Computed values

## amorphous In-Zn oxide (In:Zn = 2:1), O atom (bonded to 3 In and 1 Zn; 3.78 Å from the defect) at an O vacancy holding two H (charge +2; as one H on metal and a hydroxyl; the missing O was bonded to 4 In; nearest metals In at 2.1 Å, In at 2.3 Å, In at 2.3 Å, In at 2.7 Å and Zn at 3.7 Å)
DFT (r2SCAN) results
remark: not checked against measurements; a learned potential made the glass; without the cell's charged background, about 0.2 eV higher per unit of positive charge; with the core hole its sign may differ
initial-state ΔBE(O 1s) vs. the O mean in the defect-free film: -0.28 eV
initial-state contribution to the O 1s binding energy shift, referenced to the same atom with no defect present: -0.02 eV

## amorphous In-Ga-Zn-O (In:Ga:Zn = 2:1:3), O atom (bonded to 2 In and 2 Zn; 2.94 Å from the defect) at an O vacancy with one H 2.2 Å away (charge -1; as H on metal; the missing O was bonded to 1 Ga and 2 Zn; the metals nearest to the vacant site are In at 1.6 Å, In at 1.8 Å, Ga at 2.5 Å, Zn at 2.6 Å and Zn at 3.2 Å)
DFT (r2SCAN) results
remark: not checked against measurements; a learned potential made the glass; the structure isn't a minimum in HSE06; metals trap two of the electrons, and in HSE06 such forms are almost never as stable as charge +1; includes a lasting rearrangement of the glass; without the cell's charged background, about 0.2 eV higher per unit of positive charge; with the core hole its sign may differ
initial-state ΔBE(O 1s) vs. the O mean in the defect-free film: 0.14 eV
initial-state contribution to the O 1s binding energy shift, referenced to the same atom with no defect present: 0.12 eV

## amorphous In-Ga-Zn oxide (In:Ga:Zn = 1:3:6), O atom (bonded to 1 In, 1 Ga and 2 Zn; to 1 Ga and 2 Zn without the defect; 3.84 Å from the defect) at an O vacancy (charge +2; the missing O was bonded to 1 Ga and 3 Zn; nearest metals Zn at 1.7 Å, Ga at 2.3 Å, Ga at 2.6 Å, Zn at 2.8 Å and Zn at 2.8 Å)
DFT (r2SCAN) results
remark: not checked against measurements; a learned potential made the glass; includes a lasting rearrangement of the glass; without the cell's charged background, about 0.2 eV higher per unit of positive charge; with the core hole its sign may differ
initial-state ΔBE(O 1s) vs. the O mean in the defect-free film: -0.01 eV
initial-state contribution to the O 1s binding energy shift, referenced to the same atom with no defect present: 0.34 eV

## amorphous InZnO_x (In/Zn = 5/1), O atom (bonded to 3 In and 1 Zn; 3.74 Å from the defect) at interstitial H (charge -1; as H on metal; nearest metals In at 1.9 Å, In at 1.9 Å, In at 3.1 Å, In at 3.3 Å and Zn at 3.4 Å)
DFT (r2SCAN) results
remark: not checked against measurements; a learned potential made the glass; usually not the lowest form at this charge; without the cell's charged background, about 0.2 eV higher per unit of positive charge; with the core hole its sign may differ
initial-state ΔBE(O 1s) vs. the O mean in the defect-free film: 0.08 eV
initial-state contribution to the O 1s binding energy shift, referenced to the same atom with no defect present: -0.07 eV